Calculated properties

## Ag2GaSbS4 (Pmn21)
r2SCAN results
root-mean-square displacement of Ag along one axis at 298 K: 0.172 Å
root-mean-square displacement of Ga along one axis at 298 K: 0.114 Å
root-mean-square displacement of Sb along one axis at 298 K: 0.125 Å
root-mean-square displacement of S along one axis at 298 K: 0.124 Å

## LaFeTeO6 (#163)
r2SCAN+U results
root-mean-square displacement of La along one axis at 298 K: 0.081 Å
root-mean-square displacement of Fe along one axis at 298 K: 0.074 Å
root-mean-square displacement of Te along one axis at 298 K: 0.062 Å
root-mean-square displacement of O along one axis at 298 K: 0.089 Å

## Ag2MgTiS4 (I-4)
r2SCAN results
root-mean-square displacement of Ag along one axis at 298 K: 0.189 Å
root-mean-square displacement of Mg along one axis at 298 K: 0.141 Å
root-mean-square displacement of Ti along one axis at 298 K: 0.112 Å
root-mean-square displacement of S along one axis at 298 K: 0.138 Å

## ZrSnF6 (zirconium tin fluoride) (#13)
r2SCAN+rVV10 results
root-mean-square displacement of Zr along one axis at 298 K: 0.079 Å
root-mean-square displacement of Sn along one axis at 298 K: 0.102 Å
root-mean-square displacement of F along one axis at 298 K: 0.117 Å

## Rb2CaCd2O4 (rubidium calcium cadmium oxide) (#12)
r2SCAN results
root-mean-square displacement of Rb along one axis at 298 K: 0.118 Å
root-mean-square displacement of Ca along one axis at 298 K: 0.092 Å
root-mean-square displacement of Cd along one axis at 298 K: 0.098 Å
root-mean-square displacement of O along one axis at 298 K: 0.102 Å

## C-type Nd2O3
r2SCAN results
root-mean-square displacement of Nd along one axis at 298 K: 0.067 Å
root-mean-square displacement of O along one axis at 298 K: 0.081 Å

## O3-NaRhO2 (#166)
r2SCAN results
root-mean-square displacement of Na along one axis at 298 K: 0.090 Å
root-mean-square displacement of Rh along one axis at 298 K: 0.053 Å
root-mean-square displacement of O along one axis at 298 K: 0.069 Å

## SrCaTeSe (#160)
r2SCAN+rVV10 results
root-mean-square displacement of Sr along one axis at 298 K: 0.101 Å
root-mean-square displacement of Ca along one axis at 298 K: 0.105 Å
root-mean-square displacement of Te along one axis at 298 K: 0.097 Å
root-mean-square displacement of Se along one axis at 298 K: 0.098 Å

## LiMgPO4 (Pnma)
r2SCAN results
root-mean-square displacement of Li along one axis at 298 K: 0.125 Å
root-mean-square displacement of Mg along one axis at 298 K: 0.074 Å
root-mean-square displacement of P along one axis at 298 K: 0.062 Å
root-mean-square displacement of O along one axis at 298 K: 0.079 Å

## Th(NO3)2(OH)2·2H2O (#15)
r2SCAN+rVV10 results
root-mean-square displacement of Th along one axis at 298 K: 0.091 Å
root-mean-square displacement of N along one axis at 298 K: 0.111 Å
root-mean-square displacement of H along one axis at 298 K: 0.181 Å
root-mean-square displacement of O along one axis at 298 K: 0.132 Å

## Ca2(O2)F2 (C2/m)
r2SCAN results
root-mean-square displacement of Ca along one axis at 298 K: 0.079 Å
root-mean-square displacement of O along one axis at 298 K: 0.090 Å
root-mean-square displacement of F along one axis at 298 K: 0.093 Å

## Hg2GeO4 (#70)
r2SCAN+rVV10 results
root-mean-square displacement of Hg along one axis at 298 K: 0.107 Å
root-mean-square displacement of Ge along one axis at 298 K: 0.092 Å
root-mean-square displacement of O along one axis at 298 K: 0.118 Å

## rhombohedral Ca3SiO5 (#160)
r2SCAN results
root-mean-square displacement of Ca along one axis at 298 K: 0.081 Å
root-mean-square displacement of Si along one axis at 298 K: 0.066 Å
root-mean-square displacement of O along one axis at 298 K: 0.093 Å

## Gd7O12 (gadolinium oxide) (#148)
r2SCAN results
root-mean-square displacement of Gd along one axis at 298 K: 0.087 Å
root-mean-square displacement of O along one axis at 298 K: 0.101 Å

## ordered MgTe0.5Se0.5 (#122)
r2SCAN+rVV10 results
root-mean-square displacement of Mg along one axis at 298 K: 0.131 Å
root-mean-square displacement of Te along one axis at 298 K: 0.123 Å
root-mean-square displacement of Se along one axis at 298 K: 0.119 Å

## Sc6Sn2O (scandium tin oxide) (#164)
r2SCAN results
root-mean-square displacement of Sc along one axis at 298 K: 0.084 Å
root-mean-square displacement of Sn along one axis at 298 K: 0.079 Å
root-mean-square displacement of O along one axis at 298 K: 0.083 Å